Computed values

Calculations on Mo5Nb2 [#12] with DFT (PBEsol) yield a bulk modulus of 252 GPa.
With MACE-MPA-0 (machine-learned potential), we obtain for SrCo2SiGe [I4mm] a bulk modulus of 60 GPa.
With HSE06 hybrid DFT, we obtain for BeN2Pb [#122] a bulk modulus of 152 GPa.
With PET-OMAD-S (machine-learned potential), we obtain for TaTiW2Si4C8 [Cm] a bulk modulus of 212 GPa.
Calculations on Cl3KZn [#221] with DFT (PBEsol) yield a bulk modulus of 42 GPa.
With SevenNet-l3i5 (machine-learned potential), we obtain for B4N5Sb [#82] (with the lattice vectors of AlB4N5) a bulk modulus of 434 GPa.
Calculations on Al5Pt2Ta [#139] with r2SCAN meta-GGA yield a bulk modulus of 149 GPa.
Calculations on CuS2Tl [#115] with r2SCAN meta-GGA yield a bulk modulus of 64 GPa.
With DFT (PBEsol), we obtain for GaCoF6 [R-3] a bulk modulus of 35 GPa.
Calculations on AsAuP [#198] with PET-OMAD-S (machine-learned potential) yield a bulk modulus of 111 GPa.
Calculations on Nb2AuAl3 [R-3m] (on the lattice of Nb2NiAl3) with r2SCAN meta-GGA yield a bulk modulus of 230 GPa.
With r2SCAN meta-GGA, we obtain for AgAu3Pb [#15] (remark: doubtful: it relaxed to a cell whose proportions differ from the given one's by over 8%) a bulk modulus of 91 GPa.
With WC, we obtain for AlNb2Ta [#123] a bulk modulus of 173 GPa.
With DFT (PBEsol), we obtain for Br6NbRb2 [#225] a bulk modulus of 14 GPa.
Calculations on Al5Fe4Ni [#123] with EAM (force field) yield a bulk modulus of 83 GPa.
With PET-OMAD-S (machine-learned potential), we obtain for Sc4SnTe4 [#12] a bulk modulus of 45 GPa.
With DFT (PBEsol), we obtain for CoFePtV [#47] (remark: doubtful) a bulk modulus of 232 GPa.
With PET-OMAD-S (machine-learned potential), we obtain for Cs2ScCl5 [P4/mmm] a bulk modulus of 12 GPa.
With DFT (PBEsol), we obtain for KLiNb2S6 [R3] a bulk modulus of 24 GPa.
With r2SCAN meta-GGA, we obtain for PtRh2Y3 [#123] a bulk modulus of 117 GPa.
Calculations on Eu4MgIn3 [R-3m] (on the lattice of Ca4MgIn3) with PET-OMat-S (machine-learned potential) yield a bulk modulus of 40 GPa.
With r2SCAN meta-GGA, we obtain for LuCoAl2 [Cmcm] a bulk modulus of 105 GPa.
Calculations on Cu3In8Ir [#221] with optB88-vdW yield a bulk modulus of 68 GPa.
Calculations on Al3PAsSb [P3m1] with DFT (PBEsol) yield a bulk modulus of 68 GPa.